* HfCp(NMe2)3 adsorbed on bare Mo(110), coverage 0.89 per nm², intact: r²SCAN+rVV10 shortest bond from adsorbate N to surface Mo 2.27 Å, largest change in Hf-N bond length on adsorption 0.168 Å, largest change in Hf-C bond length on adsorption 0.110 Å, largest change in C-H bond length on adsorption 0.026 Å